DFT results

With r2SCAN meta-GGA, we obtain for a Ga atom (bonded to 5 O; 2.99 Å from the defect) at an O vacancy (charge 0; the missing O was bonded to 2 Ga and 1 Zn; nearest metals Ga at 1.1 Å, Zn at 2.1 Å, Ga at 2.8 Å, Ga at 3.0 Å and Ga at 3.2 Å) in amorphous InGaZnO4 (remark: not checked against measurements; a learned potential made the glass; with the core hole its sign may differ) an initial-state Ga 1s binding energy relative to the average for gallium in the defect-free film of 0.48 eV and an initial-state ΔBE(Ga 1s) vs. the same atom without the defect of 0.36 eV. With r2SCAN meta-GGA, we obtain for a Ga atom (bonded to 6 O; 2.50 Å from the defect) at interstitial H (charge +1; as a hydroxyl; nearest metals Ga at 2.4 Å, Ga at 2.5 Å, Ga at 2.6 Å, Ga at 2.6 Å and Ga at 2.7 Å) in glassy Ga2O3 (remark: not checked against measurements; a learned potential made the glass; without the cell's charged background, about 0.2 eV higher per unit of positive charge; with the core hole its sign may differ) an initial-state Ga 1s binding energy relative to the average for gallium in the defect-free film of -0.32 eV and an initial-state ΔBE(Ga 1s) vs. the same atom without the defect of 0.19 eV.